MACE-MPA-0 (machine-learned potential) gives HfTiNS in P-3m1 a formation energy of -1.58 eV per atom. DFT (PBEsol) predicts that K2CuF2Br2 in C2/m (remark: without LO-TO splitting) has a highest Γ-point phonon frequency of 518 1/cm. DFT (PBEsol) predicts that Li2TlAsI6 in R-3 has an average volume per atom of 35.8 Å³/atom. r2SCAN meta-GGA gives BaSr2Zn in I4/mmm an electronic DOS in a window of about ±0.2 eV centered on the Fermi energy of 0.956 states/eV per atom.